Simulation summary

| compound | system | functional | remark | result |
|---|---|---|---|---|
| SiH3SiHSiH3 adsorbed on Si-terminated tetragonal WSi2(112) precovered with 18.5 W per nm² | 1.24 nm² cell | r2SCAN+rVV10//rev-vdW-DF2 | the same calculation in rev-vdW-DF2 missed its lab check on clean surfaces; an adsorbate has partly split; an adsorbed state may be short-lived; the layer is metastable | formation energy (against SiH4(g) and H2(g)) -6.18 eV; change in adsorption energy from the clean surface (positive if weaker) -5.03 eV |
| O-site F in amorphous In-Ga mixed oxide ([In]:[Ga] = 2:1) | relative to half a molecule each of F₂ and O₂, electron chemical potential at the CBM, O site with original nearest neighbours Ga at 1.87, 1.89 Å and In at 2.41, 2.47 Å | HISS | a learned potential made the glass; not checked against measurements; one site in one model; includes a lasting rearrangement of the glass | formation energy (charge +1) 0.01 eV |
| adsorbed CH₂CNHCH on Ni(111) | - | RPBE//rev-vdW-DF2 | the same calculation in rev-vdW-DF2 missed its lab check | formation energy (against CH4(g), NH3(g) and H2(g)) 5.31 eV |
| interstitial H near the interface of SiO2 on Si(001) | 0.5 Å into the Si from interface 1, bonded to 1 O at charge +1, bonded to 1 Si at charge -1, Fermi level at the VBM of Si, against H2 molecules | hybrid DFT (HSE06) | one site in one model; its depth differs with its charge; not checked against measurements | formation energy (charge +1) 0.71 eV; formation energy (charge -1) 2.21 eV |
| one extra water molecule, undissociated or as two hydroxyl groups, in amorphous Ga-Zn oxide with Ga:Zn = 1:1 | averaged over void-adjacent sites, EF at the CBM, relative to H₂O(g) | DD-PBE0 | a learned potential made the glass; not checked against measurements, and a related check on crystals missed; without dispersion | formation energy (charge 0, as two hydroxyls) -0.76 eV; formation energy (charge 0, as a whole molecule) -0.38 eV |
| atomic Si adsorbed on Si-terminated NbSi2(10-12) precovered with 13.7 Si per nm² | in-plane cell area 1.53 nm² | r2SCAN+rVV10//rev-vdW-DF2 | the same calculation in rev-vdW-DF2 missed its lab check on clean surfaces; the surface itself rearranges; the layer has a lower arrangement that the search missed | formation energy (against SiH4(g) and H2(g)) -0.14 eV; change in adsorption energy from the clean surface (positive if weaker) 0.10 eV |
| Ni(CH₃N(CH₃)CH₂CHN(CH₃)CH₃)(ads) on NiAl(100) with outermost Al layer | - | optB88-vdW//rev-vdW-DF2 | the same calculation in rev-vdW-DF2 missed its lab check | formation energy (against Ni(s), CH4(g), NH3(g) and H2(g)) 3.44 eV |
| adsorbed SiH₂I on a CoSi(100) surface terminated by cobalt and silicon and already carrying 2.6 acetylacetonate ligands per square nanometer | 1.56 nm² cell, acac: acetylacetonate | r2SCAN+rVV10//rev-vdW-DF2 | the same calculation in rev-vdW-DF2 missed its lab check on clean surfaces; the slab's lower magnetic state isn't used | formation energy (against SiH4(g), HI(g) and H2(g)) -1.42 eV |
| near-interface Ge vacancy in Al₂O₃/Ge(001) | depth 3.3 Å into Ge measured from interface 1, the upper Ge(001) face facing Al₂O₃, site bonded to 4 Ge, Fermi energy at the Ge VBM, μ_Ge referenced to Ge | hybrid DFT (HSE06) | one site in one model; includes a wider rearrangement of the stack; its rebonding leaves an atom further out short of a bond; not converged with the cell's size; not checked against measurements | formation energy (charge 0) 1.83 eV |
| a Ga vacancy near the interface of Al2O3 on As-terminated In0.5Ga0.5As(001) | 5.4 Å into the In0.5Ga0.5As from interface 2, the lower As-terminated (001) face of In0.5Ga0.5As against Al2O3, at a site bonded to 4 As, Fermi level at the VBM of In0.5Ga0.5As, against α-Ga | DFT (r2SCAN) | one site in one model; the defect moves or rebonds away from this site; includes a wider rearrangement of the stack; not checked against measurements | formation energy (charge 0) 2.89 eV; formation energy (charge -1) 3.00 eV |
| adsorbed CHCHCCH(O)CH₂CH₂CC on Rh(100) | - | r2SCAN+rVV10//rev-vdW-DF2 | the same calculation in rev-vdW-DF2 missed its lab check | formation energy (against CH4(g), H2O(g) and H2(g)) 7.25 eV |
| an N vacancy near the interface of Si3N4 on the polar faces of Al0.25Ga0.75N | 5.0 Å into the amorphous Si3N4 from interface 1, the metal face, (0001), of Al0.25Ga0.75N against Si3N4, at a site bonded to 3 Si, Fermi level at the VBM of Al0.25Ga0.75N, against N2 molecules | HISS | one site in one model; includes a wider rearrangement of the stack; the carrier is trapped on other atoms nearby; not checked against measurements | formation energy (charge +2) -4.85 eV |
| CH₂CHCH₂ adsorbed on Ni-terminated δ-Ni₂Si(100) (axes b < a < c) precovered with 11.5 Si per nm² | in-plane cell area 1.05 nm² | rev-vdW-DF2 | this method missed its lab check on clean surfaces; the surface itself rearranges | formation energy (against CH4(g) and H2(g)) 1.38 eV; change in adsorption energy from the clean surface (positive if weaker) -0.56 eV |
| interstitial hydrogen near the 4H-SiC(112̄0)/SiO₂ interface | a-SiO₂, 1.8 Å from interface 1, bonding 1 O (charge +1) / 1 O (charge -1), EF = Ev of 4H-SiC, vs. the H₂ molecule | HISS | one site in one model; its rebonding leaves an atom further out short of a bond; the defect moves or rebonds away from this site; its depth differs with its charge; not checked against measurements | formation energy (charge +1) -3.12 eV |
| Cl interstitial defect in a low-density amorphous InGaZnO₄ network (5.24 g cm⁻³) | for EF at the CB minimum and ½Cl₂ as the reservoir, at the position where Cl settles at charge -1 as chloride, with bond distances of 2.52 Å to Zn and of 2.70 and 2.87 Å to In | DD-PBE0 | a learned potential made the glass; not checked against measurements; one site in one model; includes a lasting rearrangement of the glass | formation energy (charge -1) -2.04 eV |
| N on O's site near the interface of Al2O3 on Al0.25Ga0.75N(0001) | 1.0 Å into the amorphous Al2O3 from interface 1, the Ga face, (0001), of Al0.25Ga0.75N against Al2O3, at a site bonded to 2 Al + 1 Ga, Fermi level at the VBM of Al0.25Ga0.75N, against N2 molecules and O2 molecules | hybrid DFT (HSE06) | one site in one model; not converged with the cell's size; not checked against measurements | formation energy (charge +1) 3.83 eV |